Q: What does r²SCAN give for the point defect Ag_Ni (site 1 of 2) in PtNi₂Cu₃Al₆ in P4mm (1 in 8)?
A: The substitution energy is 1.73 eV.

Q: What does HSE give for the point defect Ge_In in InGaAl₂N₄ in P-42c (1 in 4)?
A: The substitution energy is 1.38 eV.

Q: What does r²SCAN give for the point defect C_Se in rock-salt ScSe (1 in 16)?
A: The substitution energy is 1.11 eV.

Q: What does HSE06+D3(BJ) give for the point defect As_S in 2H-NbS₂ (1 in 16) (remark: doubtful: it includes the strain energy of another functional's geometry)?
A: The substitution energy is 1.83 eV.